Simulation summary

tetragonal BiOBr, two-dimensional structure, layer count 3 / LDA / ionization potential: 7.18 eV [measured: BiOBr (P4/nmm): ionisation energy = 5.94 eV (as-prepared powder, UPS)]
AgZn8Se9 (Cm), middle one of the dopant pairs / HSE06 (remark: doubtful: it includes the strain energy of another functional's geometry) / pair interaction energy (negative = attractive): -0.105 eV
AgYSeTe (C2/m) / B3LYP / theoretical electronic band gap: 2.73 eV
ZnCd4S3Se2(010) (Cm), d_slab = 8.2 Å / Stillinger-Weber (force field) / surface energy: 0.88 J/m^2
InVNbC (P-3m1), Ga on the In site, 12.5% Ga doping / r2SCAN+SOC / density of electronic states g(E) within roughly 0.4 eV on either side of the Fermi level: 0.549 states/eV per atom
CoRuSc2(110) (Fm-3m), d_slab = 6.6 Å / r2SCAN / mean nearest-neighbour distance: 2.671 Å / slab thickness between the outermost nuclei: 4.464 Å / minimum distance between any two atoms: 2.591 Å
Zn3AuNi4 (Pmma), neutral Au on the Zn site (site 2 of 3), 32-atom simulation cell / r2SCAN / density of electronic states g(E) within roughly 0.4 eV on either side of the Fermi level: 0.605 states/eV per atom
Zn2AuY3(110) (P4/mmm), d_slab = 7.5 Å / PBEsol / density of electronic states g(E) within roughly 0.2 eV on either side of the Fermi level: 0.987 states/eV per atom
HgCsFCl2 (P2_1/m), S on the F site, 1 out of 6 / vdW-DF-cx / theoretical electronic gap between occupied and empty levels: 0.681 eV
HgSrO2(10-10) (R-3m), d_slab = 11.0 Å / PBEsol / surface energy: 1.00 J/m^2
Bi5S7 (C2/m), neutral S vacancy defect (site 4 of 4), 36-atom simulation cell / BLYP / density of electronic states g(E) within roughly 0.4 eV on either side of the Fermi level: 0.082 states/eV per atom
Pd3Mg4 (R-3), neutral Pd on the Mg site (next to 7 Mg and 7 Pd), 28-atom simulation cell / r2SCAN / density of electronic states g(E) within roughly 0.4 eV on either side of the Fermi level: 0.377 states/eV per atom